DFT results

formula	symmetry	system	functional	result
intermetallic W8Cr	I4/mmm	Ag in dilute solid solution	DFT-r2SCAN	dissolution energy of silver 2.30 eV; enthalpy of solution of Ag at saturation 2.30 eV; relaxation volume of the Ag solute 0.7 Å3
(NH4)8Ge(TeBr6)3Br6	Pm-3m	-	HSE06+D3	V/N 17 Å3/atom
intermetallic Cs4TlBi3	P2_1/c	-	r2SCAN+rVV10	incompressibility 14 GPa
silver zinc indium selenide AgZnInSe3	C222_1	-	DFT-r2SCAN	V/N 26 Å3/atom
intermetallic Co3Ni(0001)	P6_3/mmc	-	DFT-r2SCAN	oxygen adsorption energy calculated with the r²SCAN functional -0.30 eV; carbon adsorption energy calculated with the r²SCAN functional 2.40 eV; r2SCAN-calculated ΔΔE_ads(C − O) 2.699 eV
orthorhombic BiSbSe3	Pnma	-	r2SCAN+rVV10	incompressibility 30 GPa
titanium nitride Ti8N5	P-4m2	-	DFT-r2SCAN	E_ads of OH (r2SCAN) -2.18 eV; r2SCAN adsorption energy of Cl relative to that of OH -0.52 eV
intermetallic ScRhAl5	P4/mmm	-	DFT-r2SCAN	incompressibility 110 GPa